First-principles data

K2PmSmTe4 (P2/m) by r²SCAN+rVV10 → mean electron mass 0.49 m_e
trigonal ErYO$_{2}$(CN$_{2}$) (P3m1) by r2SCAN → mean electron mass 0.76 m_e